Computed values

Q: What does r²SCAN give for N2NaU in R-3m?
A: The shear modulus is 49 GPa and the Young's modulus is 125 GPa.

Q: What does r²SCAN give for NaBiF4 (sodium bismuth fluoride) in P4/mmm?
A: The shear modulus is 29 GPa and the Young's modulus is 76 GPa.